Computed values

| crystal | system | functional | remark | result |
|---|---|---|---|---|
| inward diffusion of H at the Ti(0001) surface | 1.9 H atoms/nm², from its most stable site on the surface to that up to 2.15 Å deep | r2SCAN+rVV10 on rescaled rev-vdW-DF2 geometries | the same calculation in rev-vdW-DF2 missed its lab check; magnetic, but relaxed without spin | overall classical barrier height (ZPE excluded) 1.03 eV |
| amorphous SiO2 surface with 4.1 OH nm⁻² | etch step (*O)3SiF + HF(g) + NH3(g) → (*O)2SiF2 + *OH + NH3(g) (HF breaking the Si-O back bond, with NH3 as the proton's relay), four-coordinate silicon site, initial bond distances 1.59 Å to fluorine and 1.60, 1.63 and 1.63 Å to oxygen, 1.45 nm² cell | ωB97M-V//r2SCAN+rVV10 | r2SCAN+rVV10 missed its lab check on barriers; a better way to the gas may need less; one patch of a glass that a learned potential made; one site of one small amorphous model; the reference surface relaxed to a lower form; the surface is metastable, as it has a lower form | maximum energy climb along the path through desorption, from any state to a later one 0.69 eV |
| 2×1-reconstructed Si(100) with each dimer atom terminated by one H | reaction Si-H* + Ni(iPr-amd)2 → Si-Ni(iPr-amd)* + HiPr-amd (ligand exchange on a hydrogen-ended surface; iPr-amd = N,N'-diisopropylacetamidinato), in-plane supercell area 1.18 nm² | r2SCAN+rVV10 | not checked against measurements; a lower path may exist; a spin crossing wasn't calculated | overall barrier height, largest energy difference between any state and a later, higher one, counting desorption 0.88 eV |
| inward N diffusion at the FM Ni(111) surface | N at 2.1 at./nm², from its strongest binding site on the surface to its strongest within 2.15 Å below it | RPBE on rescaled rev-vdW-DF2 geometries | the same calculation in rev-vdW-DF2 missed its lab check | overall classical barrier height (ZPE excluded) 1.23 eV |
| inward diffusion of Si at the Nb(110) surface | 1.6 Si atoms/nm², from its most stable site on the surface to that 2.15 to 4.3 Å deep | BEEF-vdW on rescaled rev-vdW-DF2 geometries | not checked against measurements; a lower route may have been missed; the saddle leads to a state with a displaced host atom | overall classical barrier height (ZPE excluded) 3.44 eV |
| hydroxylated α-Al2O3(0001) with 5.1 μ1-OH and 5.1 μ-OH per nm² | etch step *Al + *OH + HBr(g) → *Al-Br + H2O(g) (HBr turning OH into H2O), A_cell = 1.37 nm² | RPBE//r2SCAN+rVV10 | not checked against measurements; a barrierless path may exist; a better way to the gas may need less; a higher saddle may lie on the way; other bonds change too; the saddle covers only a later part of the step | overall activation barrier including desorption (largest uphill energy difference from any state to a later one) 0.43 eV |
| Rh(111) with 4.0 Br per nm² on its terrace | etch step *RhBr2 + *Br → RhBr3(g) (the Rh is an adatom, and takes Br from the terrace), 0.99 nm² cell | RPBE//r2SCAN+rVV10 | not checked against measurements; a higher saddle may lie on the way; its electronic state is in doubt; r2SCAN+rVV10's magnetism here may be an artefact; the open-shell product is less sure; the saddle may be that of another motion | maximum energy climb along the path through desorption, from any state to a later one 2.73 eV |
| H in-diffusion at the Si/Ti-terminated C54-TiSi2(131) surface | axes a < b < c, 1.4 H atoms/nm², from its most stable site up to 2.15 Å deep to that 2.15 to 4.3 Å deep | r2SCAN+rVV10 on rescaled rev-vdW-DF2 geometries | not checked against measurements | overall classical barrier height (ZPE excluded) 0.41 eV |
| inward diffusion of O at the Sc-terminated ScSi(010) surface | axes c < a < b, 1.7 O atoms/nm², from its most stable site up to 2.15 Å deep to that 2.15 to 4.3 Å deep | rev-vdW-DF2 | not checked against measurements; run without spin, though it may be magnetic | overall classical barrier height (ZPE excluded) 0.37 eV; zero-point energy correction to the barrier -0.03 eV; attempt frequency ν0 (T = 300 °C) 8e+12 s⁻¹ |
| outward diffusion of S at the Si/Ti-terminated TiSi(210) surface | axes b < c < a, 1.0 S atoms/nm², from its most stable site up to 2.15 Å deep to that on the surface | RPBE on rescaled rev-vdW-DF2 geometries | not checked against measurements; metastable, as a structure with a displaced host atom lies over 1 eV lower; the saddle leads to a state with a displaced host atom | overall classical barrier height (ZPE excluded) 0.23 eV |
| α-AlF3(01-12) with one added AlF3 unit | ligand transfer F* + Al(CH3)3 → CH3* + AlF(CH3)2, which hands CH3 to the added Al atom (originally bonded to 5 F; already with 2 CH3 in place of as many F), 1.92 nm² cell | rev-vdW-DF2//r2SCAN+rVV10 | r2SCAN+rVV10 missed its lab check on barriers; a lower path may exist; other bonds change too; the product has a lower form; the saddle may be that of another motion | maximum energy climb along the path through desorption, from any state to a later one 2.99 eV |
| O diffusion away from the bulk at the Al-terminated NiAl(100) surface | from the preferred subsurface site in the top 2.15 Å to the preferred adsorption site, at 1.5 O atoms per nm² | rev-vdW-DF2 | not checked against measurements; run without spin, though it may be magnetic | overall classical barrier height (ZPE excluded) 0.60 eV; zero-point energy correction to the barrier -0.03 eV; attempt frequency ν0 (T = 300 °C) 9.4e+12 s⁻¹ |
| hydroxylated monoclinic HfO2(-111) with 2.3×10¹⁴ cm⁻² terminal and 2.3×10¹⁴ cm⁻² bridging OH groups | reaction O-H* + CoCp(CO)2 → O-Co(CO)2* + CpH (first ligand exchange), in-plane supercell area 1.31 nm² | HSE06-D3(BJ)//r2SCAN+rVV10 | r2SCAN+rVV10 missed its lab check on barriers; a spin crossing wasn't calculated; the barrier may be largely the molecule's release from another site | overall barrier height, largest energy difference between any state and a later, higher one, counting desorption 1.65 eV |
| outward diffusion of H at the Al/Ru-terminated RuAl(110) surface | the most weakly bound atom of an adsorbed layer of 10.5 H atoms/nm² (8 per cell), with the others left on the surface, from its most stable site up to 2.15 Å deep to that on the surface | BEEF-vdW on rescaled rev-vdW-DF2 geometries | not checked against measurements | overall classical barrier height (ZPE excluded) 0.06 eV |
| HfF4(-111) | ligand transfer F* + HCl → Cl* + HF, which hands Cl to a top Hf atom (originally bonded to 6 F), 1.78 nm² slab cell | rev-vdW-DF2//r2SCAN+rVV10 | r2SCAN+rVV10 missed its lab check on barriers; a more strongly bound state lies off this path; the barrier may be largely the molecule's release from another site | maximum energy climb along the path through desorption, from any state to a later one 0.57 eV |
| fluorinated (111) surface of cubic bixbyite In2O3, 3.4 F atoms/nm² | ligand transfer F* + AlCl(CH3)2 → Cl* + AlF(CH3)2, which hands Cl to a top In atom (originally bonded to 3 O and 3 F), 1.78 nm² slab cell | RPBE//r2SCAN+rVV10 | r2SCAN+rVV10 missed its lab check on barriers; a higher saddle may lie on the way; a lower path may exist; a more strongly bound state lies off this path; the reagent may bind far more strongly at the surface's O; the saddle may be that of another motion | maximum energy climb along the path through desorption, from any state to a later one 1.29 eV |
| 4H-SiC(0001), with one H on each top Si atom | etch step (*C)3Si• + IF5(g) → (*C)3SiF + IF4(g) (the dangling bond taking F from IF5), 0.98 nm² cell | RPBE//r2SCAN+rVV10 | r2SCAN+rVV10 missed its lab check on barriers; no saddle was found; on the hexagonally stacked one of this polytype's two terraces; semilocal DFT tends to lower or remove radicals' barriers | overall activation barrier including desorption (largest uphill energy difference from any state to a later one) 0.07 eV |
| diffusion of subsurface N toward the Mo(100) surface | from the preferred subsurface site in the top 2.15 Å to the preferred adsorption site, at 1.3 N atoms per nm² | BEEF-vdW on rescaled rev-vdW-DF2 geometries | the same calculation in rev-vdW-DF2 missed its lab check; run without spin, though it may be magnetic | overall classical barrier height (ZPE excluded) 1.76 eV |
| inward diffusion of hydrogen at the Si-terminated (011) face of RhSi with the MnP structure | cell convention b < a < c, the least tightly bound atom in a 10.1 H/nm² overlayer (8 per cell), the others kept adsorbed, most stable site with d ≤ 2.15 Å → most stable site with 2.15 Å ≤ d ≤ 4.3 Å, d the depth | rev-vdW-DF2 | not checked against measurements | overall classical barrier height (ZPE excluded) 0.58 eV; zero-point energy correction to the barrier -0.04 eV; attempt frequency ν0 (T = 300 °C) 1.1e+13 s⁻¹ |
| inward diffusion of O at the Si-terminated tetragonal MoSi2(112) surface | the most weakly bound atom of an adsorbed layer of 9.7 O atoms/nm² (8 per cell), with the others left on the surface, from its most stable site on the surface to that up to 2.15 Å deep | rev-vdW-DF2 | not checked against measurements; the layer reconstructs the surface, and other reconstructions may be lower; metastable, as a structure with another adatom moved lies lower | overall classical barrier height (ZPE excluded) 1.38 eV; zero-point energy correction to the barrier -0.03 eV; attempt frequency ν0 (T = 300 °C) 7.2e+12 s⁻¹ |
| hydroxylated hexagonal La2O3(0001), with 10.0 OH per nm² | reaction O-H* + Hf(NMe2)4 → O-Hf(NMe2)3* + HNMe2 (first ligand exchange), 1.20 nm² cell | RPBE//r2SCAN+rVV10 | r2SCAN+rVV10 missed its lab check on barriers; the path ends above the lowest product, and the step's own rise may be far lower | overall barrier height, largest energy difference between any state and a later, higher one, counting desorption 1.38 eV |
| InF3(01-12) | ligand transfer F* + BBr3 → Br* + BFBr2, which hands Br to a top In atom (originally bonded to 6 F), 1.17 nm² slab cell | ωB97M-V//r2SCAN+rVV10 | r2SCAN+rVV10 missed its lab check on barriers; a more strongly bound state lies off this path; includes a rearrangement after desorption; no saddle was found | maximum energy climb along the path through desorption, from any state to a later one 0.34 eV |
| LaF3(0001) | ligand transfer F* + AlCl(CH3)2 → CH3* + AlFCl(CH3), which hands CH3 to a top La atom (originally bonded to 9 F; already with 1 CH3 in place of as many F), 1.33 nm² slab cell | r2SCAN+rVV10 | this method missed its lab check on barriers; a higher saddle may lie on the way; a lower path may exist; the ligand ends on another atom | maximum energy climb along the path through desorption, from any state to a later one 2.89 eV |
| near-surface diffusion of atomic P into the Ru(10-11) slab | 1.5 phosphorus atoms per square nanometre, from its most stable site on the surface to its most stable site 2.15 to 4.3 Å down | rev-vdW-DF2 | not checked against measurements; the saddle leads to a state with a displaced host atom | overall classical barrier height (ZPE excluded) 5.90 eV; zero-point energy correction to the barrier 0.01 eV; attempt frequency ν0 (T = 300 °C) 2.8e+12 s⁻¹ |